Computed values

monoclinic F₈GePb (C2/m) / PBE+D3(BJ) / E_form -2.04 eV/atom